r2SCAN-D4//ωB97X-D3(BJ) gives dissociative ionization of gaseous MoCl<sub>4</sub> into MoCl<sub>3</sub> + Cl⁺ + 2 e⁻ by electron impact (remark: not checked against measurements) a thermochemical threshold E<sub>th</sub>(0 K) of 16.68 eV.
ωB97M-V//ωB97X-D3(BJ) gives the polar dissociation of an isolated MoSCl molecule to MoCl⁺ and S⁻ by electron impact (remark: not checked against measurements; unsure, as CCSD(T) disagrees) a thermochemical threshold E<sub>th</sub>(0 K) of 10.11 eV.